DFT results

According to r²SCAN+U+rVV10, Br6Li2Mo (R-3) has an absolute difference between majority- and minority-spin VBM energies of 0.24 eV and an onset of opposite-spin states above the bottom of the conduction band of 1.69 eV.
According to r²SCAN+rVV10, Au3Ba2PdSb4 (P-4m2) has an Im ε_inter at ħω = 3 eV of 11 and an Im ε_inter at ħω = 5 eV of 7.5.